Relaxed structures from a DFT study of Ga2O3 (R-3c); corundum-type structure, in shear on (0001) along [-1100]

They can include metastable forms, forms that only their symmetry keeps from distorting, and reference structures, such as a clean host or a free molecule. Many lattices were held, and may come from another functional.

The crystal (Ga2O3), relaxed in r2SCAN with its shear strain held at 1.4% and its other strains free:
{"group": "C2/c", "cell": {"a": 8.641, "b": 5.0, "c": 5.367, "beta": 123.26}, "sites": [["Ga", "8f", 0.1049, 0.2501, 0.5663], ["O", "4e", 0, 0.4466, 0.75], ["O", "8f", 0.1515, 0.0981, 0.2496]]}

The crystal (Ga2O3), relaxed in r2SCAN with its shear strain held at 3.5% and its other strains free:
{"group": "C2/c", "cell": {"a": 8.628, "b": 5.009, "c": 5.418, "beta": 124.04}, "sites": [["Ga", "8f", 0.104, 0.2503, 0.5665], ["O", "4e", 0, 0.4465, 0.75], ["O", "8f", 0.1514, 0.0977, 0.2492]]}

The crystal (Ga2O3), relaxed in r2SCAN with its shear strain held at 7% and its other strains free:
{"group": "C2/c", "cell": {"a": 8.609, "b": 5.025, "c": 5.512, "beta": 125.28}, "sites": [["Ga", "8f", 0.1026, 0.2509, 0.5673], ["O", "4e", 0, 0.4464, 0.75], ["O", "8f", 0.1512, 0.097, 0.2481]]}

The crystal (Ga2O3), relaxed in r2SCAN with its shear strain held at 10.5% and its other strains free:
{"group": "C2/c", "cell": {"a": 8.594, "b": 5.043, "c": 5.614, "beta": 126.45}, "sites": [["Ga", "8f", 0.101, 0.2516, 0.5685], ["O", "4e", 0, 0.4463, 0.75], ["O", "8f", 0.1513, 0.0964, 0.2465]]}

The crystal (Ga2O3), relaxed in r2SCAN with its shear strain held at 14% and its other strains free:
{"group": "C2/c", "cell": {"a": 8.579, "b": 5.065, "c": 5.724, "beta": 127.54}, "sites": [["Ga", "8f", 0.0994, 0.2523, 0.5705], ["O", "4e", 0, 0.4462, 0.75], ["O", "8f", 0.1515, 0.0959, 0.2445]]}

The crystal (Ga2O3), relaxed in r2SCAN with its shear strain held at 17.5% and its other strains free:
{"group": "C2/c", "cell": {"a": 8.567, "b": 5.092, "c": 5.842, "beta": 128.55}, "sites": [["Ga", "8f", 0.0979, 0.2527, 0.5741], ["O", "4e", 0, 0.4453, 0.75], ["O", "8f", 0.1518, 0.0958, 0.242]]}

The crystal (Ga2O3), relaxed in r2SCAN with its shear strain held at 24.5% and its other strains free:
{"group": "C2/c", "cell": {"a": 8.545, "b": 5.174, "c": 6.099, "beta": 130.34}, "sites": [["Ga", "8f", 0.0959, 0.2503, 0.5868], ["O", "4e", 0, 0.4373, 0.75], ["O", "8f", 0.1522, 0.0985, 0.2374]]}

The crystal (Ga2O3), relaxed in r2SCAN with its shear strain held at 21% and its other strains free:
{"group": "C2/c", "cell": {"a": 8.552, "b": 5.126, "c": 5.967, "beta": 129.47}, "sites": [["Ga", "8f", 0.0964, 0.2525, 0.5786], ["O", "4e", 0, 0.4429, 0.75], ["O", "8f", 0.1522, 0.0963, 0.2397]]}

The crystal (Ga2O3), relaxed in r2SCAN with its shear strain held at 22.75% and its other strains free:
{"group": "C2/c", "cell": {"a": 8.55, "b": 5.149, "c": 6.032, "beta": 129.92}, "sites": [["Ga", "8f", 0.0961, 0.2516, 0.5829], ["O", "4e", 0, 0.4405, 0.75], ["O", "8f", 0.1522, 0.0973, 0.2384]]}

The crystal (Ga2O3), relaxed in PBEsol with its shear strain held at 1.4% and its other strains free:
{"group": "C2/c", "cell": {"a": 8.664, "b": 5.012, "c": 5.371, "beta": 123.33}, "sites": [["Ga", "8f", 0.1052, 0.2501, 0.0673], ["O", "4e", 0, 0.4474, 0.25], ["O", "8f", 0.1512, 0.0984, 0.7498]]}

The crystal (Ga2O3), relaxed in PBEsol with its shear strain held at 3.5% and its other strains free:
{"group": "C2/c", "cell": {"a": 8.651, "b": 5.021, "c": 5.423, "beta": 124.11}, "sites": [["Ga", "8f", 0.1043, 0.2503, 0.5674], ["O", "4e", 0, 0.4472, 0.75], ["O", "8f", 0.151, 0.0979, 0.2495]]}

The crystal (Ga2O3), relaxed in PBEsol with its shear strain held at 7% and its other strains free:
{"group": "C2/c", "cell": {"a": 8.631, "b": 5.037, "c": 5.516, "beta": 125.35}, "sites": [["Ga", "8f", 0.1029, 0.2508, 0.5681], ["O", "4e", 0, 0.4469, 0.75], ["O", "8f", 0.1509, 0.0971, 0.2488]]}

The crystal (Ga2O3), relaxed in PBEsol with its shear strain held at 10.5% and its other strains free:
{"group": "C2/c", "cell": {"a": 8.614, "b": 5.054, "c": 5.617, "beta": 126.52}, "sites": [["Ga", "8f", 0.1015, 0.2515, 0.5692], ["O", "4e", 0, 0.4467, 0.75], ["O", "8f", 0.1509, 0.0964, 0.2475]]}

The crystal (Ga2O3), relaxed in PBEsol with its shear strain held at 14% and its other strains free:
{"group": "C2/c", "cell": {"a": 8.598, "b": 5.075, "c": 5.726, "beta": 127.6}, "sites": [["Ga", "8f", 0.0999, 0.2522, 0.5712], ["O", "4e", 0, 0.4465, 0.75], ["O", "8f", 0.1511, 0.0957, 0.246]]}

The crystal (Ga2O3), relaxed in PBEsol with its shear strain held at 17.5% and its other strains free:
{"group": "C2/c", "cell": {"a": 8.584, "b": 5.101, "c": 5.843, "beta": 128.62}, "sites": [["Ga", "8f", 0.0983, 0.2528, 0.5742], ["O", "4e", 0, 0.4456, 0.75], ["O", "8f", 0.1514, 0.0954, 0.2439]]}

The crystal (Ga2O3), relaxed in PBEsol with its shear strain held at 24.5% and its other strains free:
{"group": "C2/c", "cell": {"a": 8.556, "b": 5.176, "c": 6.097, "beta": 130.4}, "sites": [["Ga", "8f", 0.096, 0.251, 0.5858], ["O", "4e", 0, 0.4391, 0.75], ["O", "8f", 0.1518, 0.0975, 0.2397]]}

The crystal (Ga2O3), relaxed in PBEsol with its shear strain held at 28% and its other strains free:
{"group": "C2/c", "cell": {"a": 8.562, "b": 5.238, "c": 6.235, "beta": 131.24}, "sites": [["Ga", "8f", 0.097, 0.2462, 0.0973], ["O", "4e", 0, 0.43, 0.25], ["O", "8f", 0.1515, 0.1017, 0.7373]]}

The crystal (Ga2O3), relaxed in PBEsol with its shear strain held at 21% and its other strains free:
{"group": "C2/c", "cell": {"a": 8.567, "b": 5.135, "c": 5.966, "beta": 129.54}, "sites": [["Ga", "8f", 0.097, 0.2525, 0.579], ["O", "4e", 0, 0.4432, 0.75], ["O", "8f", 0.1517, 0.0959, 0.2419]]}

The crystal (Ga2O3), relaxed in RPBE with its shear strain held at 1.4% and its other strains free:
{"group": "C2/c", "cell": {"a": 8.827, "b": 5.108, "c": 5.485, "beta": 123.24}, "sites": [["Ga", "8f", 0.1051, 0.2501, 0.0673], ["O", "4e", 0, 0.4469, 0.25], ["O", "8f", 0.1514, 0.0982, 0.7493]]}

The crystal (Ga2O3), relaxed in RPBE with its shear strain held at 3.5% and its other strains free:
{"group": "C2/c", "cell": {"a": 8.812, "b": 5.119, "c": 5.538, "beta": 124.01}, "sites": [["Ga", "8f", 0.1042, 0.2504, 0.5675], ["O", "4e", 0, 0.447, 0.75], ["O", "8f", 0.1512, 0.0979, 0.2483]]}

The crystal (Ga2O3), relaxed in RPBE with its shear strain held at 7% and its other strains free:
{"group": "C2/c", "cell": {"a": 8.793, "b": 5.137, "c": 5.634, "beta": 125.26}, "sites": [["Ga", "8f", 0.1027, 0.251, 0.0686], ["O", "4e", 0, 0.4471, 0.25], ["O", "8f", 0.151, 0.0974, 0.7464]]}

The crystal (Ga2O3), relaxed in RPBE with its shear strain held at 10.5% and its other strains free:
{"group": "C2/c", "cell": {"a": 8.779, "b": 5.157, "c": 5.74, "beta": 126.42}, "sites": [["Ga", "8f", 0.1012, 0.2517, 0.0705], ["O", "4e", 0, 0.4473, 0.25], ["O", "8f", 0.1511, 0.0969, 0.7441]]}

The crystal (Ga2O3), relaxed in RPBE with its shear strain held at 14% and its other strains free:
{"group": "C2/c", "cell": {"a": 8.769, "b": 5.181, "c": 5.855, "beta": 127.51}, "sites": [["Ga", "8f", 0.0995, 0.2525, 0.0732], ["O", "4e", 0, 0.4473, 0.25], ["O", "8f", 0.1513, 0.0967, 0.7412]]}

The crystal (Ga2O3), relaxed in RPBE with its shear strain held at 17.5% and its other strains free:
{"group": "C2/c", "cell": {"a": 8.76, "b": 5.212, "c": 5.979, "beta": 128.51}, "sites": [["Ga", "8f", 0.0981, 0.2526, 0.0778], ["O", "4e", 0, 0.4458, 0.25], ["O", "8f", 0.1516, 0.0972, 0.7381]]}

The crystal (Ga2O3), relaxed in RPBE with its shear strain held at 21% and its other strains free:
{"group": "C2/c", "cell": {"a": 8.752, "b": 5.257, "c": 6.11, "beta": 129.43}, "sites": [["Ga", "8f", 0.0971, 0.2513, 0.585], ["O", "4e", 0, 0.4415, 0.75], ["O", "8f", 0.1519, 0.0986, 0.2354]]}

The crystal (Ga2O3), relaxed in RPBE with its shear strain held at 24.5% and its other strains free:
{"group": "C2/c", "cell": {"a": 8.754, "b": 5.325, "c": 6.254, "beta": 130.26}, "sites": [["Ga", "8f", 0.0978, 0.2465, 0.597], ["O", "4e", 0, 0.4321, 0.75], ["O", "8f", 0.1517, 0.1027, 0.2326]]}

The crystal (Ga2O3), relaxed in RPBE with its shear strain held at 19.11% and its other strains free:
{"group": "C2/c", "cell": {"a": 8.756, "b": 5.232, "c": 6.038, "beta": 128.95}, "sites": [["Ga", "8f", 0.0976, 0.2522, 0.0808], ["O", "4e", 0, 0.4442, 0.25], ["O", "8f", 0.1518, 0.0976, 0.7368]]}
